Formula, Symmetry, System, Method, Result
Ti2GeSi3, "P2/c, No. 13", -, PBEsol, density of states within about 0.4 eV of the Fermi level 0.361 states/eV per atom
Ti2TaMoAl12, "P4/mmm, No. 123", sheared by +3% between the [110] and [001] axes, r²SCAN, density of states within about 0.4 eV of the Fermi level 0.286 states/eV per atom; energy relative to the unstrained cell 4.948 meV/atom; shear stress 3.417 GPa
FeYAsS, "P4/nmm, No. 129", "collinear AFM, moments changing sign from one (001) plane to the next", PW91, net magnetic moment 0.0 μB/atom
Li8SiGeO8, "Amm2, No. 38", under uniaxial strain of +1% in the [010] direction, rigid-ion Morse (force field), volume 10 Å³/atom